Simulation summary

Within r²SCAN, a Ga atom (bonded to 5 O; 3.44 Å from the defect) at interstitial H (charge -1; as H on metal; nearest metals Zn at 1.6 Å, Ga at 1.8 Å, Ga at 2.7 Å, Ga at 3.4 Å and Ga at 3.4 Å) in amorphous phase of In-Ga-Zn-O with 1:4:1 cation stoichiometry (remark: such values missed their lab check; a learned potential made the glass; usually not the lowest form at this charge) is found to have a ⁷¹Ga NMR quadrupolar coupling parameter C_Q of 11.9 MHz and an electric field gradient asymmetry parameter of 0.10.
the gas-phase reaction SnH2(py) → SnH2 + pyridine (py: pyridine) was studied in a collision-limit estimate on r2SCAN-D4//PBE0-D3(BJ) (remark: not checked against measurements), where its maximum possible log10 k∞ at 200 °C, k∞ in s⁻¹ equals 5.7, its maximum possible log10 k∞ at 300 °C, k∞ in s⁻¹ equals 7.6 and its maximum possible log10 k∞ at 400 °C, k∞ in s⁻¹ equals 9.0.
diffusion of the Ti self-interstitial along the coincidence interface of C54 TiSi2(001) with two sheets of graphene (matched at 1:4 surface cells, rotated by 0.1°, graphene strained by -2.8% and -3.4%, with a the shortest axis and c the longest) was studied in RPBE+D4 (remark: the same calculation in r2SCAN missed its lab check; an idealized interface; the defect's lowest form includes an antisite, and might come apart; its dispersion energy is unsure; a path might leave an antisite behind), where its lowest-direction migration energy relative to bulk equals 1.41 eV and its migration barrier in the easiest direction minus the bulk's, plus the segregation energy equals -2.46 eV.
N solute at the Σ3 (112)[1-10] STGB in fcc Ir (0.72 nm² per solute atom) was studied in RPBE (remark: the same calculation in r2SCAN missed its lab check), where its energy change on moving the solute from an interstitial site in bulk Ir to the most stable segregation site equals -0.59 eV.
The reaction Si-Si + HF → Si-F + H-Si of one molecule with one Si-Si bond in a-Si:H with C_H = 10 at.% (simulation cell: H12Si108) (at one 2.43 Å bond picked for a low product, with the attacked Si bonded to 4 Si, and the leaving Si to 4 Si at angles of 62°, 91° and 119° to the bond, in the product) was studied in r2SCAN+rVV10 (remark: a learned potential made the glass), where its partial charge of the attacked silicon from Bader analysis equals 0.47 e, its QTAIM charge of the leaving Si atom equals 0.68 e, its Bader charge on the F atom of the molecule equals -0.90 e and its q_Bader(transferred H) equals -0.62 e.
a free pair of neutral chlorine and calcium atoms (projectile: Cl, target: Ca at rest, energy: lab frame, scattering: classical, potential: repulsive part, state: lowest found) was studied in scalar-relativistic r2SCAN (remark: not checked against measurements), where its Sn(E = 188 eV) equals 328 eV Å², its Sn(E = 565 eV) equals 564 eV Å², its Sn(E = 1885 eV) equals 845 eV Å² and its Sn(E = 5654 eV) equals 1100 eV Å².
Within r2SCAN ΔSCF on r2SCAN+rVV10 geometries, a surface Zr atom (bonded to 6 O, and to O of the adsorbate; 1.3 Å below the adsorbate-free surface's top heavy atom) beside the adsorbed product of the step O-Zr(NMe2)3* + H2O → O-Zr(NMe2)2(OH)* + HNMe2 (earlier: Zr(NMe2)4 binds at O-H and loses NMe2 as HNMe2) on OH-terminated m-ZrO2(-111) (4.5 bridging OH nm⁻²) (θ = 0.75 nm⁻²) (remark: its lab check passed, but had no case like this; its calibration, in a metal, may not carry over; the product may have lower forms; less sure for a transition metal in a compound) is found to have an EB(Zr 3d5/2) (adsorbate-free surface E_vac = 0, calibrated to one experimental line) of 186.38 eV.
tetragonal (P42/nmc) Hf0.5Zr0.5O2:Sb with Sb at a cation-site fraction of 6.25% and compensating V_O at an O-site fraction of 1.56% (unstressed, disorder represented by a single Hf15Zr15Sb2O63 quasirandom cell) was studied in r2SCAN+rVV10 (remark: the tetragonal cell is distorted, and is tetragonal only on average), where its effective coordination number (ECN) of Sb equals 4.0, its mean bond length around Sb equals 2.094 Å, its effective coordination number (ECN) of Hf equals 6.5, its mean bond length around Hf equals 2.128 Å, its effective coordination number (ECN) of Zr equals 6.6 and its mean bond length around Zr equals 2.150 Å.
Within scalar-relativistic PBE0, an isolated pair of neutral Be and Ni atoms (lowest electronic state found, classical scattering by the repulsive part of the potential, by centre-of-mass energy) (remark: not checked against measurements) is found to have a momentum-transport cross section for collisions at 100 eV of 1.62 Å², a momentum-transport cross section for collisions at 300 eV of 0.887 Å², a momentum-transport cross section for collisions at 1000 eV of 0.375 Å² and a momentum-transport cross section for collisions at 3000 eV of 0.150 Å².
Within HSE06 on r2SCAN geometries, a Zn atom (neighbours O at 1.87, 1.90, 1.96 and 2.32 Å; nearest metal Ga at 3.08 Å; 3.24 Å from the defect) at an O vacancy holding one H (charge 0; as H on metal; the missing O was bonded to 1 In, 1 Ga and 1 Zn; nearest metals Ga at 1.8 Å, Zn at 2.1 Å, In at 2.5 Å, Zn at 2.7 Å and Zn at 3.2 Å) in amorphous InGaZnO4 (remark: a learned potential made the glass; it may ionize in a larger cell; this form is never the stable one in HSE06) is found to have a s-orbital spin population in the atom's PAW sphere of 0.006 electrons, a p component of the local spin magnetization in the PAW sphere of 0.005 electrons and a l = 2 spin population in the atom's PAW augmentation sphere of 0.001 electrons.
the gas-phase ion-pair formation e⁻ + PH2(NEt2) → PH(NEt2)⁺ + H⁻ + e⁻ was studied in ωB97M-V//ωB97X-D3(BJ) (remark: not checked against measurements), where its 0 K thermochemical threshold energy equals 8.79 eV.
Within binary-encounter-Bethe (BEB) theory on Hartree-Fock orbitals with an ωB97M-V threshold, gaseous GeF3Cl (name: chlorotrifluorogermane) (remark: not checked against measurements) is found to have an electron energy at the ionization cross section maximum of 100 eV.
The reaction Al* + 3 F* + Sn(acac)2(g) → Al vacancy + AlF2(acac)(g) + SnF(acac)(g) at a top Al atom (originally bonded to 3 O and 3 F) on fluorinated α-Al2O3 (0001) surface with an F coverage of 15.3 nm⁻² (A = 1.37 nm² per surface cell) was studied in RPBE//r2SCAN+rVV10 (remark: r2SCAN+rVV10 missed its lab check on which materials etch), where its overall reaction energy per atom removed equals 0.99 eV.
the dissociative attachment process e + SnFBr → Br⁻ + SnF in the gas phase was studied in CCSD(T)//ωB97X-D3(BJ) (remark: not checked against measurements), where its 0 K thermochemical threshold energy equals 0.18 eV.
Within LAK on r2SCAN geometries, a hydroxyl's H at interstitial H (charge +1) in amorphous phase of In-Ga-Zn-O with 1:3:2 cation stoichiometry (remark: such values missed their lab check, which had only other elements; a learned potential made the glass) is found to have an unsigned quadrupolar coupling C_Q of the ²H nucleus, average of the 3 sites where its oxygen atom has bonds to 1 In and 2 Zn of 0.254 MHz.
The reaction MoO2Cl2 → MoO2Cl* + Cl* at a full inhibitor layer of butylphosphonic acid (bound by BuPO3H2 + OH* → PC4H10O3* + H2O; 3.3 per nm²), less one molecule per cell, on OH-terminated amorphous HfO2 (6.7 OH nm⁻²) (1.19 nm² slab cell, gas phase at 10 Pa) was studied in transition-state theory on optB88-vdW//r2SCAN+rVV10 (remark: not checked against measurements; one patch of a glass that a learned potential made; with estimated vibrations), where its log10[k(400 °C)/s⁻¹] for the adsorbed precursor state reacting equals 10.2.
polar orthorhombic Hf0.5Zr0.5O2 (space group 29) with cation-site Al at 6.25% and compensating O vacancies on 1.56% of the O sublattice (coherent with the (111) plane of the polar phase at +1% biaxial strain, in its own most stable orientation, one SQS supercell (Hf15Zr15Al2O63)) was studied in HSE06 on r2SCAN+rVV10 geometries (remark: not checked against measurements), where its energy above the polar Pca2_1 film equals 0.0 meV per formula unit.
An O atom (neighbours In at 2.08 Å (which has 6 O), In at 2.22 Å (6 O), Zn at 2.25 Å (5 O), In at 2.27 Å (6 O)) in amorphous In-Zn oxide (In:Zn = 5:1) (defect-free, quenched sample 2) was studied in r2SCAN ΔSCF (remark: not checked against measurements; a learned potential made the glass), where its EB(O 1s) − ⟨EB(O 1s, defect-free film)⟩ equals -0.40 eV.
Within rev-vdW-DF2, c-[CH(CH2CH3)CH2CH2CH2CH2] adsorbed on RuAl(100) with Al termination is found to have a r_max(C–C), adsorbate-internal bonds of 1.55 Å.
Reacted SiMe3F (split into C2H6FSi (on Ru) and CH3 (on Ru)) on clean Ru(0001) (θ = 0.99 nm⁻²) was studied in r2SCAN on r2SCAN+rVV10 geometries (remark: other products may be lower), where its WF after adsorption equals 4.33 eV.
an isolated slab with 5 metal-atom layers built from bulk P42/nmc Hf0.5Zr0.5O2 in the (101) orientation (Miller indices referred to a 3.6 × 3.6 × 5.2 Å cell, alternating Hf and Zr planes, under -1.5% biaxial strain, clean surfaces) was studied in LDA on r2SCAN+rVV10 geometries (remark: not checked against measurements), where its surface formation energy (mean of both faces, relative to the equally strained crystal) equals 1.3 J m⁻², its excess energy over the strain-free bulk monoclinic polymorph (P21/c) equals 442.2 meV per cation, its excess energy of the equally strained parent bulk over the zero-strain bulk monoclinic polymorph (P21/c) equals 86.5 meV per cation and its vacuum level of the positively polarized surface relative to the negatively polarized surface equals -0.05 eV.
gaseous GaH3(CO) was studied in PBE0-D3(BJ), where its Ga-H bond distance, center to ligand equals 1.557 Å, its Ga-C bond distance, center to ligand equals 2.214 Å, its IAO atomic charge at the Ga centre equals 0.22 e and its q(Ga) of the central atom from Bader analysis equals 1.16 e.
interstitial O at the asymmetric 35.4° grain boundary (1 -4 1)/(-11 -4 5) (Σ27) in bcc Mo (site ranked 64 of 87 from the most stable by a learned potential, 0.79 solute atoms per nm²) was studied in r2SCAN + Landauer transport (remark: this method missed its lab check on pure metals' clean boundaries; the solute changed the boundary's structure), where its ΔRA relative to the clean boundary equals 0.139 fΩ m², its areal resistance equals 1.08 fΩ m², its mean reflection coefficient for electrons arriving from the (1 -4 1) grain equals 57.2 %, its mean reflection coefficient for electrons arriving from the (-11 -4 5) grain equals 56.6 % and its G/A (Landauer) equals 0.5253 ×10¹⁵ S/m².
NbO(OH)3 → NbO(OH)2 + OH (gas phase) was studied in CCSD(T)//ωB97X-D3(BJ) (remark: not checked against measurements), where its bond dissociation energy at 0 K equals 5.12 eV.
Within PBEsol, polar orthorhombic (Pca21) HfO2 with Mg on 3.12% of the cation sites and compensating vacancies on 1.56% of the O sites ((001) film at +1% biaxial strain, one quasi-random Hf31MgO63 cell, single domain, axis 1 the long one and 3 along the polarization as counted from fluorite) (remark: not checked against measurements) is found to have a piezoelectric tensor component e33 of -1.52 C m⁻², a piezoelectric tensor component e31 of -1.96 C m⁻², a piezoelectric tensor component e32 of -1.48 C m⁻², a piezoelectric tensor component e15 of -0.37 C m⁻² and a piezoelectric tensor component e24 of 0.56 C m⁻².
Within r2SCAN+rVV10, SiMe3(NH2) adsorbed on α-cristobalite SiO2(101) with 4.9 single silanols per nm² (non-dissociative adsorption, θ = 0.61 nm⁻²) is found to have an adsorbate net charge from Bader analysis of 0.10 e and a shift in the local vacuum level above the surface upon adsorption of -0.38 eV.
Within ωB97M(2)//PBE0-D3(BJ), the gas-phase reaction [AlF3]2 → 2 AlF3 is found to have an enthalpy of dissociation at 298 K of 199.1 kJ/mol.
Within r2SCAN-D4//ωB97X-D3(BJ), gas-phase C2H4⁺ formation via e⁻ + Ru(C2H4)(CO)2 → Ru(CO)2 + C2H4⁺ + 2e⁻ (remark: not checked against measurements) is found to have a 0 K thermochemical threshold energy of 11.90 eV.
atomic platinum on the Si-terminated (011) face of PtSi (axes b < a < c) (lateral cell area: 1.58 nm²) was studied in rev-vdW-DF2 (remark: not checked against measurements; the surface itself rearranges; lies above a mixture of thinner and denser layers in rev-vdW-DF2; may be far too high, as forms that rebuild the surface were set aside), where its integral formation energy per adsorbate at 7.6 nm⁻², Pt(s) reference equals 0.07 eV and its integral formation energy per adsorbate at 10.1 nm⁻², Pt(s) reference equals 0.00 eV.
Within optB88-vdW//rev-vdW-DF2, CH3F* → CH3* + F* on C49 TiSi2(021) (Si-terminated, a < c < b setting) (remark: the same calculation in rev-vdW-DF2 missed its lab check) is found to have a forward barrier Ea,fwd, referenced to the adsorbed reactant of 0.82 eV and an energy of the activated complex relative to the reactant in the gas phase of 0.58 eV.
Within LAK, interstitial O in a stack of orthorhombic Hf0.5Zr0.5O2 between W(001) electrodes with 6.0 more O per nm² (d = 1.9 Å from the electrode's outermost plane, interface 1, 7.5×10¹³ cm^-2) (remark: one site in one model; the defect moves or rebonds away from this site; far spins add noise; not checked against measurements) is found to have an E_f at the electrode's EF (O2 molecule reference) of -4.14 eV.
Within r2SCAN-D4//ωB97X-D3(BJ), the gas-phase dissociative ionization e⁻ + Hf(SiCl3)Cl3 → Hf(SiCl3)Cl2⁺ (rearranged) + Cl + 2 e⁻ (remark: not checked against measurements) is found to have a 0 K thermochemical threshold energy of 11.54 eV.